Calculated properties

HSE06 predicts that SrAu2ZnGa (I-4m2) has a mean density of states in a window of roughly ±0.2 eV centred on EF of 0.404 states/eV per atom. HSE06 predicts that the (110) surface of MnRhCoSi (F-43m) (4.1 Å film) has a mean density of states in a window of roughly ±0.2 eV centred on EF of 0.369 states/eV per atom, a spin polarisation of the electronic states near the Fermi level of -21.11 % and a largest on-site spin moment of 4.227 μ_B. r²SCAN predicts that the LuVO3 perovskite(001) surface (7.7 Å film) has a mean density of states in a window of roughly ±0.2 eV centred on EF of 0.255 states/eV per atom, a spin polarisation of the electronic states near the Fermi level of 100 % and a largest on-site spin moment of 1.648 μ_B. WC predicts that the ScAg2Zn(110) surface (Cmcm) (10.2 Å film) has a mean density of states in a window of roughly ±0.2 eV centred on EF of 0.492 states/eV per atom. PBEsol gives Zr2AuB2 (Cmmm) a mean density of states in a window of roughly ±0.2 eV centred on EF of 0.502 states/eV per atom, a Hill-averaged shear modulus GH of 75.65 GPa, a Hill Young's modulus EH of 198.3 GPa, a Hill-averaged Poisson ratio of 0.310, a longitudinal sound speed in the polycrystalline material of 5.362 km s⁻¹ and a speed of sound (shear waves, polycrystal) of 2.811 km s⁻¹. r²SCAN gives the Pd2GeSi(110) surface (P4mm) (4.8 Å film) a mean density of states in a window of roughly ±0.2 eV centred on EF of 0.158 states/eV per atom. WC gives the MgNbPt2(110) surface (P4/mmm) (10.1 Å film) a mean density of states in a window of roughly ±0.2 eV centred on EF of 0.619 states/eV per atom. PBEsol predicts that La2Ni2Ag (P4/mbm) has a mean density of states in a window of roughly ±0.2 eV centred on EF of 0.688 states/eV per atom, a Hill-averaged shear modulus GH of 22.05 GPa, a Hill Young's modulus EH of 60.07 GPa, an elastic stiffness coefficient c11 of 88.14 GPa, an elastic stiffness coefficient c12 of 65.80 GPa and an elastic stiffness coefficient c13 of 58.79 GPa. r2SCAN+rVV10 gives the Co2WSi2(100) surface (I4/mmm) (5.3 Å film) a mean density of states in a window of roughly ±0.2 eV centred on EF of 0.784 states/eV per atom. optB88-vdW predicts that the Y2Rh2Zn(100) surface (C2/c) (9.5 Å film) has a mean density of states in a window of roughly ±0.2 eV centred on EF of 0.637 states/eV per atom. HSE06 predicts that the Rh4Ni3Ge(100) surface (I4/mmm) (5.7 Å film) has a mean density of states in a window of roughly ±0.2 eV centred on EF of 0.343 states/eV per atom, a spin polarisation of the electronic states near the Fermi level of -41.62 % and a largest on-site spin moment of 1.440 μ_B. HSE06 gives TiMo2 (I4/mmm) a mean density of states in a window of roughly ±0.2 eV centred on EF of 0.655 states/eV per atom and a ⟨vF⟩ of 5.498 10⁵ m/s.